First-principles data

[rVV10] Pt5SSe5Te4 [P3m1, #156], As_Se (site 4 of 5), 1 out of 15: density of states within about 0.4 eV of the Fermi level = 0.375 states/eV per atom
[r2SCAN] FrVTe2 [C2/c, #15], (001) slab, 5.6 Å slab: mean distance to the nearest neighbour = 2.904 Å, distance between the film's outermost nuclei = 4.436 Å, shortest distance between two atoms = 2.482 Å
[r2SCAN] CaGaI3 [C2/m, #12], (110) slab, 19.4 Å slab: surface energy = 0.18 J/m²
[r2SCAN] KNaHgTe2 [I-4m2, #119], Sr_K, 1 out of 9: lattice constant a = 4.678 Å, lattice constant c = 15.27 Å, mean distance from the doped site to its 8 nearest neighbours = 3.744 Å, change in volume per atom = -0.811 %
[r²SCAN+SOC] SrPt5Sb [P-1], neutral Sb-on-Pt antisite (site 2 of 5), 42-atom cell: density of states within about 0.4 eV of the Fermi level = 0.577 states/eV per atom
[PBEsol] Ba2TiS3Se [Immm, #71]: shear modulus (Hill average) = 28.72 GPa, Young's modulus (Hill average) = 74.38 GPa, Poisson's ratio (Hill average) = 0.295, longitudinal speed of sound in a polycrystal = 4.622 km/s, transverse speed of sound in a polycrystal = 2.492 km/s, elastic Debye temperature = 281.3 K
[PET-OMat-S (machine-learned potential)] Ag3TeS3 [P21/m]: bulk modulus = 29 GPa
[HSE06] α-cuprous aluminum tetrabromide, (101) slab, 15.0 Å slab: ionization potential = 6.91 eV
[r2SCAN] Sc4In3AlN8 [Pm, #6], V_N^{×} (next to 1 Al and 5 Sc), 32-atom supercell, referenced to the pure elements: formation energy = 4.50 eV
[r2SCAN] TiCoNiCu [Pmmm], Au substituting for Ni, 1 in 8: substitution energy = 0.89 eV
[r2SCAN] Cd3Hg2Se2Te3 [Cm, #8], V_Se^{×} (next to 1 Cd and 3 Hg), 30-atom supercell, referenced to the pure elements: formation energy = 1.54 eV
[r2SCAN] ScTi2Ga4 [I4/mmm, #139], (101) slab, 16.6 Å slab: density of states within about 0.2 eV of the Fermi level = 0.822 states/eV per atom